With DFT-r2SCAN, we obtain for the Ca-Au compound Ca5Au3 (P63/mcm) a plasma energy ħω_p of 3.14 eV, a r.m.s. Fermi speed of 4.10 ×10⁵ m/s, a ρλ of 23.3 ×10⁻¹⁶ Ω m², a lowest Drude plasma frequency of 2.98 eV, a max. plasma freq. of 3.45 eV and a product of resistivity and electron mean free path along the most favourable axis of 18.6 ×10⁻¹⁶ Ω m². With DFT-r2SCAN, we obtain for the Sr-Zn-Ga compound Sr2Zn2Ga (C2/c) a plasma energy ħω_p of 2.73 eV, a r.m.s. Fermi speed of 3.88 ×10⁵ m/s, a ρλ of 27.8 ×10⁻¹⁶ Ω m², a lowest Drude plasma frequency of 2.14 eV, a max. plasma freq. of 3.17 eV and a product of resistivity and electron mean free path along the most favourable axis of 21.6 ×10⁻¹⁶ Ω m². With DFT-r2SCAN, we obtain for Tb2ReC2 (terbium rhenium carbide) (Pnma) a plasma energy ħω_p of 2.44 eV, a r.m.s. Fermi speed of 3.08 ×10⁵ m/s, a ρλ of 28.7 ×10⁻¹⁶ Ω m², a lowest Drude plasma frequency of 2.16 eV, a max. plasma freq. of 2.75 eV and a product of resistivity and electron mean free path along the most favourable axis of 22.3 ×10⁻¹⁶ Ω m². With DFT-r2SCAN, we obtain for the Ba-Co-Al compound BaCo2Al9 (P6/mmm) a plasma energy ħω_p of 3.18 eV, a r.m.s. Fermi speed of 7.19 ×10⁵ m/s, a ρλ of 35.1 ×10⁻¹⁶ Ω m², a lowest Drude plasma frequency of 2.74 eV, a max. plasma freq. of 3.92 eV and a product of resistivity and electron mean free path along the most favourable axis of 23.6 ×10⁻¹⁶ Ω m². With DFT-r2SCAN, we obtain for the Er-Zn-Ga compound ErZnGa (P63/mmc) a plasma energy ħω_p of 4.02 eV, a r.m.s. Fermi speed of 5.77 ×10⁵ m/s, a ρλ of 19.9 ×10⁻¹⁶ Ω m², a lowest Drude plasma frequency of 2.59 eV, a max. plasma freq. of 4.57 eV and a product of resistivity and electron mean free path along the most favourable axis of 16.4 ×10⁻¹⁶ Ω m². With DFT-r2SCAN, we obtain for Ba7Ga(BO3)6 (R-3) a plasma energy ħω_p of 0.38 eV, a r.m.s. Fermi speed of 0.45 ×10⁵ m/s, a ρλ of 169 ×10⁻¹⁶ Ω m², a lowest Drude plasma frequency of 0.30 eV, a max. plasma freq. of 0.41 eV and a product of resistivity and electron mean free path along the most favourable axis of 147 ×10⁻¹⁶ Ω m². With DFT-r2SCAN, we obtain for the Zr-Fe-Cu compound Zr3Fe8Cu (R3m) a plasma energy ħω_p of 2.61 eV, a r.m.s. Fermi speed of 2.31 ×10⁵ m/s, a ρλ of 19.3 ×10⁻¹⁶ Ω m², a lowest Drude plasma frequency of 2.38 eV, a max. plasma freq. of 2.71 eV and a product of resistivity and electron mean free path along the most favourable axis of 18.0 ×10⁻¹⁶ Ω m². With DFT-r2SCAN, we obtain for the Ti-Pt-Al compound Ti2PtAl (Immm) a plasma energy ħω_p of 4.70 eV, a r.m.s. Fermi speed of 4.55 ×10⁵ m/s, a ρλ of 10.9 ×10⁻¹⁶ Ω m², a lowest Drude plasma frequency of 3.54 eV, a max. plasma freq. of 5.80 eV and a product of resistivity and electron mean free path along the most favourable axis of 7.08 ×10⁻¹⁶ Ω m². With DFT-r2SCAN, we obtain for the La-Rh-Ir compound La6RhIr3 (P21/m) a plasma energy ħω_p of 1.78 eV, a r.m.s. Fermi speed of 2.62 ×10⁵ m/s, a ρλ of 43.4 ×10⁻¹⁶ Ω m², a lowest Drude plasma frequency of 1.64 eV, a max. plasma freq. of 1.92 eV and a product of resistivity and electron mean free path along the most favourable axis of 38.5 ×10⁻¹⁶ Ω m². With DFT-r2SCAN, we obtain for Y2RhGe (yttrium rhodium germanide) (P21/m) a plasma energy ħω_p of 2.64 eV, a r.m.s. Fermi speed of 3.14 ×10⁵ m/s, a ρλ of 23.9 ×10⁻¹⁶ Ω m², a lowest Drude plasma frequency of 2.22 eV, a max. plasma freq. of 3.08 eV and a product of resistivity and electron mean free path along the most favourable axis of 17.0 ×10⁻¹⁶ Ω m². Calculations on AlTi7N8 (Fm-3m) with DFT-r2SCAN yield a plasma energy ħω_p of 5.58 eV, a r.m.s. Fermi speed of 5.21 ×10⁵ m/s and a ρλ of 8.83 ×10⁻¹⁶ Ω m². Calculations on the Y-Ru-Al compound Y3Ru3Al (Cmcm) with DFT-r2SCAN yield a plasma energy ħω_p of 2.53 eV, a r.m.s. Fermi speed of 2.77 ×10⁵ m/s, a ρλ of 23.7 ×10⁻¹⁶ Ω m², a lowest Drude plasma frequency of 2.46 eV, a max. plasma freq. of 2.63 eV and a product of resistivity and electron mean free path along the most favourable axis of 20.5 ×10⁻¹⁶ Ω m².